Formula & Symmetry & System & Method & Calculated bandgap energy [eV] \\
\hline
monoclinic BaMgAg2Au3 & C2 & - & r2SCAN meta-GGA & 0.00 \\
YAgO2 & P63/mmc & - & PBE0 & 4.73 \\
full-Heusler MnCo2Sn & - & (111) in-plane biaxial strain of +0.5% & HSE06 hybrid DFT & 0.00 \\
monoclinic Ti2PdNiSi4 & Pm & - & r²SCAN+rVV10 & 0.00 \\
tetragonal Al4SnSiTe2 & I-4 & (001) in-plane biaxial strain of -1% & HSE06 hybrid DFT & 1.46 \\
trigonal MgCd7S5Se3 & P3m1 & - & HSE06 hybrid DFT & 1.80 \\
Ca2Ir2In & Immm & - & OFR2 & 0.00 \\
monoclinic SbSe2 & C2/m & (001) in-plane biaxial strain of +1% & r²SCAN+rVV10 & 0.91 \\